Computed values

Y3Si5/GaAs(110)
functional: r2SCAN with HSE06 band edges
remark: this method failed a lab check: a barrier's change between two contacts on one III–V crystal; this method failed a lab check: a barrier's change between two nitrides or other such compounds on Si or Ge
n-type barrier height: 0.51 eV
p-type barrier height: 0.72 eV

ErAs on BeTe(110)
functional: r2SCAN with HSE06 band edges
remark: this method failed a lab check: a barrier's change between two contacts on one III–V crystal; this method failed a lab check: a barrier's change between two nitrides or other such compounds on Si or Ge; 4f levels left out
n-type barrier height: 0.73 eV
p-type barrier height: 1.68 eV

SiGe (Ge content 87.5%)/SiGe (Ge content 75%) interface, pseudomorphic on Ge(001)
functional: HSE06 with spin–orbit coupling
ΔE_c (second layer relative to the first layer): -0.095 eV
ΔE_v (first layer relative to the second layer): 0.071 eV
theoretical band gap of the first layer: 0.811 eV
theoretical band gap of the second layer: 0.788 eV

R3m BaTiO3(11-20) on Pnma La2TiO5(001)
functional: r2SCAN+rVV10 with HSE06 band edges
ΔE_v (film relative to the substrate): 0.43 eV
ΔE_c (film relative to the substrate): -1.00 eV

Cmcm BaPd(010) on F-43m InSb(110)
functional: r2SCAN+rVV10
remark: this method failed a lab check: work of separation
W_sep: 1.15 J/m^2

LaOs2/β-Ga2O3(100)
functional: r2SCAN with HSE06 band edges
remark: this method failed its lab check
n-type barrier height: 0.19 eV
p-type barrier height: 4.00 eV

ZrRu(100)/rhombohedral Ga2O3(01-12)
functional: r2SCAN+rVV10
minimum atom–atom distance between film and substrate: 2.13 Å
interface dipole: -0.08 eV

NiAl(110)/cubic GaN(110)
functional: r2SCAN+rVV10
remark: this method failed a lab check: work of separation
W_sep: 1.89 J/m^2

K/BeTe(001)
functional: r2SCAN
interfacial energy per unit area (γ_int): -1.79 J/m^2

AlGaAs2(100) [zincblende (110)] covered by AgInS2(110)
functional: r2SCAN+rVV10
remark: not checked against measurements
ΔE_v (film relative to the substrate): -0.59 eV
ΔE_c (film relative to the substrate): -1.17 eV

largely disordered Hf3Os on amorphous Al2O3 with 2 O/nm² between them
functional: r2SCAN with HSE06 band edges
remark: a learned potential made the glass; doubtful
p-type barrier height: 4.75 eV

PtSeS/PtTeS van der Waals heterostructure
functional: HSE06 with r2SCAN's spin-orbit shift
theoretical band gap of the bottom layer: 1.230 eV
theoretical band gap of the top layer: 2.111 eV

largely disordered SrTa on a-Al2O3
functional: r2SCAN
remark: a learned potential made the glass
Φ_m,vac (separated metal slab): 2.751 eV
work of adhesion W_ad for rigid separation: 3.796 J/m^2

WSi2(101)/BaAgSb(0001)
functional: r2SCAN+rVV10
minimum atom–atom distance between film and substrate: 3.35 Å
interface dipole: 3.62 eV

P6/mmm YSi2(10-11) on Pnma Sb2S3(100)
functional: r2SCAN+rVV10 with HSE06 band edges
remark: this method failed a lab check: a barrier's change between two metals on one substrate
n-type barrier height: 0.36 eV
p-type barrier height: 1.42 eV

Mo0.25W0.75Te2/WTeSe van der Waals heterostructure
functional: HSE06 with r2SCAN's spin-orbit shift
theoretical band gap of the bottom layer: 1.493 eV
theoretical band gap of the top layer: 1.223 eV

Fm-3m TiN(100) on P4/mmm TiAl(110)
functional: r2SCAN+rVV10
W_sep: 2.00 J/m^2
minimum atom–atom distance between film and substrate: 2.09 Å
ΔΦ (film relative to the substrate): -1.38 eV

amorphous Al0.6Dy0.4O1.5 on 4H-SiC
functional: r2SCAN with hybrid band edges
remark: a learned potential made the glass; 4f levels left out
valence-band offset ΔE_v (barrier for holes): 2.567 eV

largely disordered Be3W on a-ZrO2
functional: r2SCAN with HSE06 band edges
remark: a learned potential made the glass; doubtful
p-type barrier height: 3.888 eV

oxygen on an interstitial interface site of a NiSi0.5Ge0.5(010) film on Si0.5Ge0.5(001), 0.81×10¹⁴ per cm²
functional: r2SCAN
remark: another sort of site lies lower; an idealized interface; this method failed its lab check
ΔE_seg (Si0.5Ge0.5 bulk → interface): -0.33 eV
ΔE_seg (NiSi0.5Ge0.5 bulk → interface): -2.77 eV

ZrB2/O-terminated diamond(111)
functional: r2SCAN with HSE06 band edges
remark: this method failed its lab check
n-type barrier height: 4.15 eV
p-type barrier height: 1.15 eV

hexagonal La(0001)/CuInTe2(103)
functional: r2SCAN+rVV10
minimum atom–atom distance between film and substrate: 3.09 Å
interface dipole: -1.20 eV

Si(110) covered by AgGaS2(110)
functional: r2SCAN+rVV10 with HSE06 band edges
remark: this method missed its lab check
ΔE_v (film relative to the substrate): -1.15 eV
ΔE_c (film relative to the substrate): 0.01 eV

Fe(110)/Co2MnSi(110)
functional: r2SCAN+rVV10
W_sep: 5.45 J/m^2
minimum atom–atom distance between film and substrate: 2.41 Å
ΔΦ (film relative to the substrate): 0.32 eV

CuGaSe2(110)/Ga2AsP(100) [zincblende (110)]
functional: r2SCAN+rVV10
W_sep: 1.56 J/m^2
d_min across the interface: 2.21 Å
interface dipole: 0.03 eV

AlP(110)/GdTaO4(001)
functional: r2SCAN+rVV10
W_sep: 1.14 J/m^2
minimum atom–atom distance between film and substrate: 1.78 Å
interface dipole: 1.06 eV

Mg(0001) on N-ended Ta2N(0001) (ε-Fe2N structure)
functional: r2SCAN+rVV10
W_sep: 2.36 J/m^2
work of adhesion (capped at twice the metal surface energy): 1.33 J/m^2
contact angle θ: 0 °
interfacial distance: 1.26 Å

Rh2Ge/GaN(000-1)
functional: r2SCAN with HSE06 band edges
remark: this method failed its lab check
n-type barrier height: 1.52 eV
p-type barrier height: 1.63 eV

ScRh3/Si(001)
functional: r2SCAN with HSE06 band edges
remark: this method failed its lab check
n-type barrier height: 0.44 eV
p-type barrier height: 0.68 eV

Ni(111)/LaAlO3(11−20) (rhombohedral perovskite structure) interface
functional: r2SCAN+rVV10
interfacial distance: 1.56 Å

La0.5Bi0.5ScO3/BaTi0.75Ge0.25O3 interface, pseudomorphic on La0.5Bi0.5ScO3(001)
functional: a dielectric-dependent hybrid with spin–orbit coupling
remark: this method failed a lab check: barrier for electrons
ΔE_c (second layer relative to the first layer): -1.341 eV

InSi on a-HfO2
functional: r2SCAN
remark: a learned potential made the glass
Φ_m,vac (separated metal slab): 4.115 eV
work of adhesion W_ad for rigid separation: 0.873 J/m^2